Q: What does r²SCAN give for oxygen-vacancy–chlorine complex near the interface of an amorphous SiO$_2$ film on amorphous InGaZnO$_4$ (0.8 angstroms inside the InGaZnO$_4$ (amorphous) from interface 1) (remark: one site in one model; a lower structure may be missing; not checked against measurements)?
A: The passivation reaction energy (negative if exothermic) exchanging atoms with Cl2 molecules (Fermi level at mid-gap of amorphous InGaZnO4) is -1.31 eV and the passivation reaction energy (negative if exothermic) from HCl, releasing 1/2 H2 (Fermi level at mid-gap of amorphous InGaZnO4) is -0.34 eV.